Calculated properties

formula, symmetry, theory, mean Pt Bader volume [Å3], mean Au Bader volume [Å3], mean Be Bader volume [Å3]
Be2AuPt3, P4/mmm, DFT-r2SCAN, 19.2, 16.8, 1.9